First-principles data

Compound; Symmetry; System; Theory; Result
NaAlH4; Cmcm, no. 63; -; LDA; calculated E_g^dir 4.838 eV
Mn2PtGe; P4/mmm, no. 123; uniaxial strain ∥ [100]: -3.6%; r²SCAN; "N(E) within ~0.2 eV of E_F 0.502 states/eV per atom; Fermi-surface average of v_F 5.001 10⁵ m/s; spin polarisation near the Fermi level 12.60 %; highest spin moment of any atom 3.980 μ_B; strain energy 5.844 meV atom⁻¹; σ (uniaxial, tension positive) -3.539 GPa"
ZrSnS3Te; P3m1, no. 156; -; r2SCAN+rVV10; N(E) within ~0.2 eV of E_F 0.247 states/eV per atom
Ag2CdSiSe4; I-42m, no. 121; uniaxial strain ∥ [001]: -1%; SevenNet-l3i5+D3(BJ) (machine-learned potential); volume 25.3 A^3/atom